Computed values

crystal & space group & case & experimental value & functional & remark & energy of formation [eV per atom] \\
\hline
In2PAs & P3m1 & P3m1 order with 17% unlike pairs & - & r2SCAN+rVV10 & doubtful: it includes the strain energy of another functional's geometry & -0.3 \\
CrMo$_{2}$CN$_{2}$ & Imm2, #44 & - & - & MACE-MPA-0 (machine-learned potential) & - & -0.2 \\
ScGaN$_{2}$ & R-3m, #166 & - & - & DFT-PBEsol & doubtful: it includes the strain energy of another functional's geometry & -1.1 \\
Cd$_{2}$Pb$_{3}$Se$_{2}$Te$_{3}$ & Cm, #8 & - & - & revPBE & doubtful: it relaxed to a cell whose proportions differ from the given one's by over 8% & -0.4 \\
KLiAu$_{2}$S$_{2}$ & Amm2, #38 & - & - & PET-MAD-S 1.6+D3(BJ) (machine-learned potential) & - & -0.8 \\
RuCoNi$_{2}$ & F-43m, #216 & - & - & DFT-PBE & doubtful: it includes the strain energy of another functional's geometry & 0.2 \\
K$_{2}$AuAlI$_{6}$ & P4/mmm, #123 & - & - & WC & doubtful: it includes the strain energy of another functional's geometry & -0.9 \\
Ba3Al2In2 & Immm & - & - & vdW-DF-C09 & - & -0.4 \\
HfZr$_{2}$VN$_{4}$ & Pmm2, #25 & moments aligned ferromagnetically & - & DFT-PBE & - & -1.5 \\
W$_{2}$Si & Ibam, #72 & - & - & PET-OMat-S (machine-learned potential) & - & -0.1 \\
ScBN$_{2}$ & Cm, #8 & - & - & PBE+D3(BJ) & - & -0.8 \\
Zr$_{2}$NbHfSi$_{4}$ & Pm, #6 & - & - & DFT (LDA) & - & -0.9 \\
Cs$_{2}$PtC$_{2}$ & P-3m1, #164 & - & - & DFT-PBE & - & -0.1 \\
NiFe$_{2}$ & Fm-3m, #225 & - & - & PET-OMat-S (machine-learned potential) & - & 0.5 \\
AuBi$_{2}$ & Fm-3m, #225 & - & - & SevenNet-0 (machine-learned potential) & - & -0.1 \\
GeSnSeTe & P4/mmm, #123 & - & - & DFT-PBEsol & doubtful: it includes the strain energy of another functional's geometry & -0.2 \\
BaSrRu$_{2}$O$_{6}$ & Amm2, #38 & - & - & revPBE & - & -1.5 \\
SnPb$_{2}$CGe$_{2}$ & I-4m2, #119 & - & - & DFT-PBEsol & - & 0.7 \\
LaPbAlSnO$_{6}$ & F-43m, #216 & - & - & DFT (LDA) & - & -2.6 \\
MnCoNi$_{2}$ & Pmmm, #47 & - & - & DFT-PBE & doubtful: it includes the strain energy of another functional's geometry & 0.0 \\
Rb2Pd3Se4 & Fddd & - & - & RPBE & - & -0.7 \\
Pb2HfSnO6 & I4mm & - & - & SevenNet-l3i5 (machine-learned potential) & - & -2.0 \\
HgSiN$_{2}$ & P3m1, #156 & - & - & MACE-MPA-0 (machine-learned potential) & - & 0.1 \\
tetragonal WO$_{3}$ & P4/ncc, #130 & - & WO3 (P21/c): formation enthalpy -843.4 kJ/mol & PW91 & doubtful: it includes the strain energy of another functional's geometry & -2.2 \\
ordered In$_{0.5}$Al$_{0.5}$GaS$_3$ & Cm & - & - & DFT (LDA) & - & -0.9 \\
MnFe$_{2}$Ga & I4/mmm, #139 & - & - & DFT (LDA) & doubtful: it includes the strain energy of another functional's geometry & -0.1 \\
RbGeI$_{3}$ & Pm-3m, #221 & - & - & RPBE & - & -0.9 \\
HgCdSeTe & R3m, #160 & - & - & DFT-PBE & - & -0.2 \\
BaSrZr$_{2}$O$_{6}$ & P4/mmm, #123 & - & - & DFT (LDA) & - & -3.8 \\
WMoSe4 & P-3m1 & - & - & rev-vdW-DF2 & - & -0.6 \\
Ni$_{3}$Pd & Fm-3m, #225 & - & - & DFT-PBE & - & 0.1 \\
GaInBi$_{2}$ & P3m1, #156 & - & - & PET-MAD-S 1.6 (machine-learned potential) & - & 0.0 \\